(11-20)-oriented ordered In0.5Al0.5As0.25Sb0.75 surface [P3m1], film thickness 8.8 Å | DFT-HSE06 | computed band gap: 1.69 eV
(110)-oriented Ta8Nb3 surface [C2/m], film thickness 8.9 Å | DFT-HSE06 | computed band gap: 0.00 eV
BeP2 [P41212] | DFT-HSE06 | computed band gap: 2.08 eV
(110)-oriented RhPdNiAl surface [F-43m], film thickness 4.2 Å | DFT-HSE06 | computed band gap: 0.00 eV
CoNi2Cu3 [Pm] | HSE12s | computed band gap: 0.00 eV
LiBaBiCl6 [P312] | AM05 | computed band gap: 3.92 eV
Be4B [P4/nmm], (100) surface, 8.3 Å film | DFT-r2SCAN | computed band gap: 0.00 eV
MgHg2MnTe4 [P-4m2] | DFT-HSE06 | computed band gap: 1.00 eV
ordered Cd0.5Zn0.5Si0.5Ge0.5As2 [I-4] | DFT-HSE06 | computed band gap: 1.32 eV
Hf3Fe2Cu [P4/mmm] | DFT-HSE06 | computed band gap: 0.00 eV
(11-20)-oriented Ru2CoNi surface [R-3m], film thickness 6.5 Å | DFT-PBEsol | computed band gap: 0.00 eV
(11-20)-oriented Nb2CN surface [P-6m2], film thickness 6.0 Å | DFT-HSE06 | computed band gap: 0.00 eV
HfTiTaPd [P4mm], (110) surface, 9.1 Å film | HISS | computed band gap: 0.00 eV
(10-11)-oriented Ti2N surface [P-31m], film thickness 6.5 Å | DFT-HSE06 | computed band gap: 0.00 eV
ZnAlSbTe [Cm] | DFT-HSE06 | computed band gap: 1.99 eV
MgLa3Al, (001) film, about 11 Å thick ({110} on the underlying tetragonal axes) | DFT-HSE06 | computed band gap: 0.00 eV
Sc2CuSe [Cmcm] | DFT-HSE06 | computed band gap: 0.00 eV
MgZnPbMnO6 [R3] | DFT-HSE06 | computed band gap: 2.53 eV
(100)-oriented W5Mo surface [C2/m], film thickness 4.7 Å | DFT-PBEsol | computed band gap: 0.00 eV
Bi2Te3 [R3m] | HLE17 | computed band gap: 0.71 eV; vs experiment: Bi2Te3 (trigonal, R-3m): band gap = 0.13 eV
Nb6CuAsP [P-6] | DFT-HSE06 | computed band gap: 0.00 eV
Fe5O8 [C2/m], (110) surface, 9.5 Å film | DFT-PBEsol | computed band gap: 0.00 eV
WPt2Ge3 [Pmc21], (110) surface, 10.1 Å film | DFT-r2SCAN | computed band gap: 0.00 eV
CaMgPt2Al2 [P-3m1] | MS-B86bl | computed band gap: 0.00 eV
PdCd [P4/mmm], (110) surface, 4.2 Å film | DFT-PBEsol | computed band gap: 0.00 eV
(010)-oriented Sr3As2 surface [Immm], film thickness 11.9 Å | DFT-r2SCAN | computed band gap: 0.49 eV
Ni5Cu2 [C2/m] | PBEsol+DMFT | computed band gap: 0.00 eV
(001)-oriented Cr2Rh3Pt4 surface [C2/m], film thickness 7.6 Å | PBEsol+DMFT (remark: not the ground state) | computed band gap: 0.00 eV
(110)-oriented Pt3Au surface [Pmmm], film thickness 4.6 Å | DFT-HSE06 | computed band gap: 0.00 eV
TiSb2P2 [Amm2] | DFT-HSE06 | computed band gap: 0.00 eV
(11-20)-oriented Nb4AlSiC2 surface [P-6m2], film thickness 4.7 Å | DFT-HSE06 | computed band gap: 0.00 eV
(100)-oriented YRh2Sn surface [I4/mmm], film thickness 8.9 Å | r2SCAN+SOC | computed band gap: 0.00 eV